Simulation summary

With r²SCAN, we obtain for the H_i^{0} defect in monoclinic magnesium nickel fluoride (Mg3NiF8) (space group P2/m) (supercell of 24 atoms) a net spin magnetic moment per cell of 3 μB and a highest spin magnetic moment among all atomic sites of 1.442 μB.
With GGA-PBEsol, we obtain for a sheet of HfPt3S3Te3Se2 (remark: doubtful) a work function Φ of 4.72 eV.